First-principles data

Formula & Symmetry & Case & Theory & Remark & Result \\
\hline
Al3AsP2O12 & C2, no. 5 & - & PBE & doubtful: it includes the strain energy of another functional's geometry & energy of mixing from AlAsO4 and AlPO4 in the P3121 structure 0.829 meV/atom \\
ZnCdCu2F8 & I422, no. 97 & - & PBE & - & energy of formation -1.82 eV/atom \\
2H-aluminum phosphide & - & - & PET-OMat-S (machine-learned potential) & - & shear modulus (Hill average) 46.36 GPa; Young's modulus (Hill average) 117.3 GPa; elastic constant C11 150.8 GPa; elastic constant C12 59.34 GPa; elastic constant C13 39.02 GPa; elastic constant C33 171.6 GPa \\
SnSi2N4 & P2_1/m, no. 11 & (0 1 0) facet, t_film = 7.6 Å & PBEsol & - & electron affinity 5.50 eV \\